compound, case, method, remark, result
splitting of chemisorbed CH2NH into adsorbed CH2N and a hydrogen adatom on Al-terminated NiAl(100), -, RPBE//rev-vdW-DF2, -, activation barrier from the adsorbed reactant 1.86 eV; energy of the transition state relative to the gas-phase reactant -0.28 eV
the reaction HCOOH* → COOH* + H* on Ru(10-15) precovered with 1.2 chd per nm², "1.69 nm² cell, chd: 1,3-cyclohexadiene", optB88-vdW//rev-vdW-DF2, the same calculation in rev-vdW-DF2 missed its lab check on clean surfaces' barriers; the saddle is mainly another motion than the bond's breaking, activation barrier from the adsorbed reactant 0.17 eV; reverse activation barrier from the separately adsorbed products 0.76 eV
reaction Ir(CH2CHCHCH2)(Cp)* → Ir(CH2CHCCH2)(Cp)* + H* on Ir(111) precovered with 1.9 (Cp) per nm², supercell area of 1.61 nm², optB88-vdW//rev-vdW-DF2, the same calculation in rev-vdW-DF2 missed its lab check on clean surfaces' barriers; the layer has a lower arrangement that the search missed, activation barrier from the adsorbed reactant 0.44 eV
reaction Mo(CH2CHCH2)Cp(CO)2* → Mo(cyclo[CCHCHCHCH])(CH2CHCH2)(CO)2* + H* on Mo(321), -, optB88-vdW//rev-vdW-DF2, "the same calculation in rev-vdW-DF2 missed its lab check; an adsorbate's ring lies on the surface, and has nearly left its metal", activation barrier from the adsorbed reactant 1.02 eV
PO* → O* + P* on Pt(111), -, RPBE//rev-vdW-DF2, -, activation barrier from the adsorbed reactant 2.46 eV
reaction Rh(cod)(Cp)* → Rh(cod)* + (Cp)* on Rh(100), "cod: 1,5-cyclooctadiene", optB88-vdW//rev-vdW-DF2, "the same calculation in rev-vdW-DF2 missed its lab check; the path may rise further; only an estimate, as no saddle converged", activation barrier from the adsorbed reactant 0.70 eV; energy of the transition state relative to the gas-phase reactant -1.25 eV
Si3H8* → SiH3SiH2SiH2* + H* over Si-terminated CoSi2(111) in the presence of 1.8 PF3 per nm², supercell area of 1.12 nm², rev-vdW-DF2, this method missed its lab check on clean surfaces' barriers, activation barrier from the adsorbed reactant 0.53 eV; reverse activation barrier from the separately adsorbed products 1.32 eV; energy of the transition state relative to the gas-phase reactant -0.08 eV
the reaction Si2Cl6* → SiCl2SiCl3* + Cl* on Ni/Si-terminated NiSi(111) precovered with 1.9 (EtCp) per nm², 1.54 nm² cell, RPBE//rev-vdW-DF2, "the barrier may be too low, as DFT didn't follow the whole path; the reactant is unbound in this method, so this means little", activation barrier from the adsorbed reactant 0.82 eV
reaction AlH2(acac)* → AlH2* + acac* on Al/Cu-terminated θ-CuAl2(101), acac: acetylacetonate, optB88-vdW//rev-vdW-DF2, the same calculation in rev-vdW-DF2 missed its lab check; DFT didn't follow the whole path, activation barrier from the adsorbed reactant 1.04 eV; energy of the transition state relative to the gas-phase reactant -0.60 eV
bond-breaking step that turns adsorbed CH2CCHCO into adsorbed CHCCHCO plus hydrogen adatom on Al/Ru-terminated RuAl(110), -, r2SCAN+rVV10//rev-vdW-DF2, the same calculation in rev-vdW-DF2 missed its lab check; the slab's lower magnetic state isn't used, activation barrier from the adsorbed reactant 0.07 eV
the reaction Al(CH3)2Cl* → Al(CH3)Cl* + CH3* on Al/Cu-terminated η2-CuAl(001) (axes b < c < a), -, RPBE//rev-vdW-DF2, -, activation barrier from the adsorbed reactant 0.59 eV; energy of the transition state relative to the gas-phase reactant -0.18 eV
bond scission in SiH4* giving SiH3* + H* on Si-terminated tetragonal WSi2(112) after adsorption of an additional 14.5 Si atoms nm⁻², supercell area of 1.24 nm², r2SCAN+rVV10//rev-vdW-DF2, the same calculation in rev-vdW-DF2 missed its lab check on clean surfaces' barriers; the surface itself rearranges; the layer rearranges into a lower form than its reference; an adsorbed state may be short-lived; the search may have missed a lower arrangement of the layer, activation barrier from the adsorbed reactant 0.44 eV
reaction Al(N(CH3)2)(CH3O)* → Al(N(CH3)2)* + CH3O* on Al-terminated D023-ZrAl3(110), -, RPBE//rev-vdW-DF2, -, activation barrier from the adsorbed reactant 0.75 eV